Formula, Symmetry, Theory, Average volume per atom [Å³/atom]
LiLa2TaO6, P21/c, hybrid DFT (HSE06), 12.9
Al3 B4 O12 Tl1, "C2/c, monoclinic", r2SCAN+rVV10, 8.9